binary-encounter-Bethe (BEB) theory on G0W0 levels//ωB97X-D3(BJ) predicts that gaseous WH2Cl4 (name: tetrachlorodihydridotungsten) (remark: not checked against measurements) has an electron-impact ionization rate coefficient (Maxwellian electrons, kT = 2 eV) of 3.6e-16 m³/s, an electron-impact ionization rate coefficient (Maxwellian electrons, kT = 3 eV) of 3.6e-15 m³/s, an electron-impact ionization rate coefficient (Maxwellian electrons, kT = 5 eV) of 2.6e-14 m³/s and an electron-impact ionization rate coefficient (Maxwellian electrons, kT = 10 eV) of 1.4e-13 m³/s.
PBEsol on HSE06 geometries predicts that the Li_Ga-N_O complex in monoclinic gallia (charge +2, spin 1/2, on the Ga site with 4 O at a mean 1.84 Å and the O site with 3 Ga at a mean 1.87 Å, about C1 symmetry, nucleus: Li with 4 O at 1.73 to 2.12 Å, 1 N at 2.15 Å and 1 Ga at 2.42 Å, part of the defect, 2.15 Å from the atom with the most spin) has an isotropic ⁷Li hyperfine coupling a of -3.75 MHz, an axial ⁷Li hyperfine coupling b (A∥ = a + 2b) of 2.12 MHz, a quadrupole coupling eQVzz/h of ⁷Li of 0.24 MHz and a net spin on the atom (in its Voronoi cell) of 0.022 electrons.
r2SCAN+rVV10 predicts that the ligand transfer O* + Htfac → O-H* + tfac* (tfac = trifluoroacetylacetonate), which hands tfac to a top Mg atom (originally bonded to 5 O) on bare MgO(100) (1.41 nm² cell) (remark: not checked against measurements; no saddle was found; the barrier from the intact adsorbed state is unknown) has an activation barrier (from the start of the path) of 0.00 eV.
HSE06-D3(BJ)//r2SCAN+rVV10 gives the reaction O-Ti(OiPr)3* + H2O → O-Ti(OH)(OiPr)2* + iPrOH (co-reactant's ligand exchange; following O-H* + Ti(OiPr)4 → O-Ti(OiPr)3* + iPrOH; the grafted Ti is bonded to one O and two OH of the surface) on hydroxylated α-Al2O3 (0001) with a bridging OH density of 15.3 nm⁻² (A_cell = 1.37 nm²) a lowest unoccupied level of the slab (after the step, with any gaseous product gone, relative to vacuum) of -1.12 eV.
rev-vdW-DF2 with HSE06 band edges gives the point defect Au_Al in zinc-blende aluminium phosphide (F-43m, No. 216) (chemical potentials referenced to the elemental phases) (remark: not checked against measurements) a formation energy with Fermi level in mid gap of 3.06 eV and a most stable charge with Fermi level in mid gap of -1 e.
r2SCAN on HSE06 geometries gives the point defect Ni_Zr in m-zirconium oxide (charge +1, spin 1/2, about C1 symmetry, nucleus: Ni with 6 O at 1.84 to 2.05 Å, part of the defect, 1.93 Å from the atom with the most spin) (remark: transition-metal guests' couplings missed their lab check; a lower, rearranged state exists; much of the isotropic part may be the PAW potential's error; the orbital term is left out, and may be large) an isotropic ⁶¹Ni hyperfine coupling a of 17.6 MHz.
r2SCAN meta-GGA predicts that the Σ3 (110) twist grain boundary in bcc Mo (normal tensile loading at 0 K, zero lateral strain, bicrystal of 39 sites, 2.7 Å minimum width, 15 Å GB spacing, cutoff 450 eV) (remark: not checked against measurements; usually a few % past an instability) has an ideal tensile strength (the highest normal stress) of 41.3 GPa.
HSE06 hybrid DFT predicts that the point defect Cu_La in A-lanthanum(III) oxide (charge -1, spin 1/2, about Cs symmetry, nucleus: La with 7 O at 2.35 to 2.77 Å, 3.31 Å from the atom with the most spin, mean of 2 alike) has a net spin on the atom (in its Voronoi cell) of -0.001 electrons and a net d spin on the atom (in its PAW sphere) of -0.001 electrons.
DD-r2SCAN gives the As_Si-Se_Si complex in c-elemental silicon (most favourable atomic arrangement for each defect charge) a lowest principal value of the elastic dipole (positive if it expands the crystal) (charge +1, Fermi level at the valence band top) of 0.8 eV, a middle principal value of the elastic dipole (positive if it expands the crystal) (charge +1, Fermi level at the valence band top) of 0.8 eV and a highest principal value of the elastic dipole (positive if it expands the crystal) (charge +1, Fermi level at the valence band top) of 14.9 eV.
r2SCAN with HSE06 band edges predicts that the point defect Er_Hf in hafnium orthosilicate (I41/amd, No. 141) (chemical potentials referenced to the elemental phases) (remark: the guest's 4f shell is frozen; not checked against measurements) has a formation energy with Fermi level in mid gap of 0.36 eV and a most stable charge with Fermi level in mid gap of -1 e.
PBEsol on HSE06 geometries predicts that Y on Ge's site next to Y on Ge's site in α-quartz GeO2 (P3121) (charge -1, spin 1/2, about C1 symmetry, nucleus: Y with 7 O at 2.09 to 3.01 Å, part of the defect, 4.74 Å from the atom with the most spin) (remark: this charge is never the stable one; the isotropic part lacks core polarization) has an isotropic ⁸⁹Y hyperfine coupling a of -1.98 MHz and an axial ⁸⁹Y hyperfine coupling b (A∥ = a + 2b) of -0.71 MHz.
r2SCAN+rVV10 with HSE06 band edges gives the point defect Pd_Cd in wurtzite cadmium(II) sulfide (dopant-favourable growth limit, (Δμ_Pd, Δμ_Cd) = (-0.16, -0.79) eV with respect to the elements) (remark: the defect may not keep this charge in a larger cell; not checked against measurements) a formation energy with Fermi level at valence band top (charge +2) of 1.73 eV.